We ran N12-SX on a neutral titanium vacancy defect in titanium monosilicide (space group Cmmm) (32-site supercell) and found that its density of states within about 0.4 eV of the Fermi level is 0.405 states/eV per atom.